Fe6Si2B (P-62m), (21-31) surface / r²SCAN / surface energy per unit area 2.37 J/m^2
(012) K₄Si₂(OH)F₁₁ surface (P2₁2₁2₁, orthorhombic) / r²SCAN / surface energy per unit area 0.23 J/m^2